DFT results

formula, space group, theory, ε1 at 633 nm, imaginary part of the dielectric function at 633 nm
orthorhombic Hf3NiIr2Zn2Al, "Amm2, No. 38", r²SCAN, 2.3, 19